First-principles data

| Formula | Space group | System | Method | Remark | Effective mass of electrons [m0] | measured |
|---|---|---|---|---|---|---|
| orthorhombic MgGaAlO₄ | No. 74 | -1.5% equibiaxial strain in (001) | GGA-PBEsol | - | 0.33 | - |
| WMoS₃Se | - | sheet, -0.8% in-plane uniaxial strain perpendicular to the shortest lattice vector | r²SCAN | - | 0.40 | - |
| orthorhombic Hf₂SnSiO₈ | No. 35 | -0.75% equibiaxial strain in (010) | mBJ | - | 0.58 | - |
| rhombohedral YIn₄N₅ | No. 166 | - | GGA-PBEsol | - | 0.10 | - |
| Sc2GaAlO6 | P-6m2 | -2.25% uniaxial strain along [1-100] | GGA-PBEsol | - | 0.55 | - |
| Sn₃Se₄S₂ | - | sheet, -2% in-plane uniaxial strain perpendicular to the shortest lattice vector | GGA-PBE | - | 0.35 | - |
| tetragonal Ba₂TiSnO₆ | No. 123 | P = 6 GPa | r²SCAN | doubtful | 0.72 | - |
| orthorhombic MgZn₂O₃ | No. 36 | - | RPBE | - | 0.25 | - |
| rhombohedral InAlO₃ | No. 161 | +0.5% equibiaxial strain in (101̄0) | LDA | - | 0.27 | - |
| wurtzite GaP | - | under uniaxial strain of +1.6% in the [112̄0] direction | PW91 | - | 0.18 | unstrained GaP (F-43m): electron mass 0.254 m_e |
| Pb2HfTiO6 | P4/mmm | - | GGA-PBEsol | doubtful: the differences between the cells may be largely numerical noise or rounding | 0.73 | - |
| Cs3RbLi2In2I12 | R3m | - | r²SCAN | - | 0.48 | - |
| SnGeS2 | Pm | - | LDA | - | 0.21 | - |
| CuAlAsCl | R3m | -1.2% biaxial strain in the (0001) plane | GGA-PBEsol | - | 0.19 | - |
| cubic BaSrTi₂O₆ | No. 225 | +1% equibiaxial strain in (001) | GLLB-SC | - | 0.77 | - |
| trigonal Cd₅ZnS₃Se₃ | No. 156 | - | LDA | - | 0.08 | - |